{"compound": "CuAl2O4 (copper(II) aluminate)", "space_group": "C2/m", "method": "r²SCAN+U+rVV10", "density [g/cm³]": 3.96, "energy above competing phases [meV/atom]": 101, "observed": "CuAl2O4 (Fd-3m): density = 4532 kg/m³ (293 K)"}